{"compound": "ordered Ba1.5Sr1.5SnO", "space_group": "R-3m", "method": "vdW-DF2", "formation energy [eV per atom]": -1.70}
{"compound": "Sr2Zn2Sb2O", "space_group": "P63/mmc", "system": "neutral Sr vacancy (3-fold site), 42-atom cell, from the pure elements", "method": "PBEsol+D3", "remark": "doubtful: it includes the strain energy of another functional's geometry", "ΔEf [eV]": 5.49}